DFT results

optB88-vdW gives an ultrathin sheet of WCu2S2Se2 (Cmm2, #35) (layer count 2) (remark: doubtful) an IP of 5.70 eV.
DFT-LDA predicts that a sheet of 3R-MoSSe (R3m) (1 layer) (remark: doubtful) has an IP of 6.24 eV.
r²SCAN gives an ultrathin sheet of alpha-MoO3 (Pnma, #62) (1L) an IP of 8.86 eV. In the lab, MoO3 (Pnma) shows an ionisation energy of 9.5 eV.
PBE+D3(BJ) gives an ultrathin sheet of rhombohedral Bi2Se3 (layer count 3) an IP of 5.47 eV.
GGA-PBEsol predicts that the (100) GeSiO4 surface (Pmn2_1, #31) (8.4-Å-thick slab) has an IP of 6.89 eV.
HSEsol predicts that the (100) Zn5Se4Te surface (I-4m2, #119) (4.1-Å-thick slab) has an IP of 5.91 eV.
DFT-LDA predicts that the (001) surface of rutile HfO2 (P42/mnm) (4.8 Å film) has an IP of 5.10 eV.
r²SCAN gives an ultrathin sheet of MoSe2 an IP of 5.50 eV.
HSE06@PBE predicts that an ultrathin sheet of Sb4SeTe5 (C2/m, #12) (1L) has an IP of 5.06 eV.
rev-vdW-DF2 predicts that the (010) Ge3SSeTe surface (Cm, #8) (10.0-Å-thick slab) has an IP of 5.17 eV.
GGA-PBEsol predicts that the (0001) surface of alpha-quartz GeO2 (P3121) (9.5 Å film) has an IP of 8.25 eV.
DFT-LDA gives a (001)-cut slab of ZnF2 (about 8 Å thick, with cadmium in place of the outermost zinc) an IP of 6.94 eV.
PBE0@PBE predicts that an ultrathin sheet of skippenite (Bi2Se2Te) (layer count 3) has an IP of 6.03 eV.
GGA-PBEsol predicts that the (100) surface of HfZrO4 (P21) (5.1 Å film) has an IP of 7.43 eV.
GGA-PBE predicts that the (10-10) surface of WTeO6 (R-3) (7.3 Å film) has an IP of 7.67 eV.
PW91 predicts that the (110) surface of zinc-blende SiGe (F-43m) (9.8 Å film, hydrogen-capped) has an IP of 4.60 eV.
HSE predicts that the (100) rutile SnO2 surface (P4_2/mnm, #136) (4.8-Å-thick slab) has an IP of 9.21 eV. Experimentally, SnO2 (P42/mnm) has an ionisation energy of 7.9 eV (valence band maximum relative to vacuum).
DFT-LDA predicts that the (100) surface of AlTaO4 (I-4m2) (3.8 Å film) has an IP of 8.01 eV.
GGA-PBE predicts that an ultrathin sheet of SnPbSe2 (remark: doubtful) has an IP of 4.21 eV.
GGA-PBEsol predicts that an ultrathin sheet of Pd2Pt2Se4Te3S (remark: doubtful) has an IP of 5.20 eV.
PBE+D3(BJ) gives an ultrathin sheet of Bi2ZnSe4 (R-3m, #166) (1L) an IP of 5.55 eV.
GGA-PBEsol gives the (11-20) surface of Cd2SeTe (P3m1) (8.9 Å film) an IP of 5.59 eV.
DFT-LDA gives a sheet of Pt3S2Se4 (C2/m) (2 layers) an IP of 5.22 eV.
HSE03 gives the (100) monoclinic NiNaO2 surface (7.5-Å-thick slab) (remark: doubtful: this k-mesh is coarse for a metal) an IP of 6.89 eV.
DFT-LDA gives the (110) cubic AlN surface (F-43m, #216) (9.3-Å-thick slab) an IP of 5.88 eV. Experiment gives AlN (P63mc) an ionisation energy of 9.5 eV (air-exposed epitaxial film, unchanged after sputter and anneal, synchrotron ARUPS).
rev-vdW-DF2 gives an ultrathin sheet of 2H-WSSe (layer count 3) (remark: doubtful) an IP of 3.78 eV.
GGA-PBE gives an ultrathin sheet of PAsO4 an IP of 8.64 eV.
DFT-LDA predicts that the (110) tetragonal InAgSe2 surface (4.4-Å-thick slab) has an IP of 5.95 eV.
GGA-PBEsol gives the (110) facet of metacinnabar (HgS) (6.2-Å-thick slab) an IP of 5.51 eV. In the lab, HgS (phase not stated) shows an ionisation energy of 5.9 eV (photoelectric threshold).
PBE0@PBE gives a sheet of BN (Fmm2) (3 layers) an IP of 6.90 eV.
GGA-PBE gives the (100) Na3HF2 surface (C2/m, #12) (10.0-Å-thick slab) an IP of 4.50 eV.
PBE0@PBE predicts that the (11-20) KRbCl2 surface (R-3m, #166) (11.3-Å-thick slab) has an IP of 7.14 eV.